Q: What does PET-OMat-S (machine-learned potential) give for Sc6Ru4FeCo intermetallic [Pmmm, no. 47] (1/1 superlattice)?
A: The volume is 16.3 Å³/atom.